First-principles data

* AlScN2 [C2/m], +1.5% biaxial strain in the (100) plane: r²SCAN strain energy 7.656 meV atom⁻¹, mean in-plane stress (negative in compression) 7.998 GPa
* Bi₆Ga₅In [P3m1, trigonal], -3% biaxial (0001) strain at constant perpendicular cell length: GGA-PBEsol strain energy 18.80 meV atom⁻¹, mean in-plane stress (negative in compression) -3.240 GPa
* Ca5Se4Te [I4/m], -1% biaxial strain in the (001) plane: r²SCAN strain energy 2.172 meV atom⁻¹, mean in-plane stress (negative in compression) -1.303 GPa
* Al₃As₄B₃Sb₂ [P3m1, trigonal], (0001)-plane biaxial strain: +0.75%: SevenNet-l3i5+D3(BJ) (machine-learned potential) strain energy 0.783 meV atom⁻¹, mean in-plane stress (negative in compression) 0.869 GPa